Calculated properties

Task: estimate the ωB97M-V//ωB97X-D3(BJ) result for dissociative electron attachment to gas-phase CFI3 yielding I⁻ and CFI2 (remark: not checked against measurements).
Answer: thermochemical threshold Eth(0 K) -1.15 eV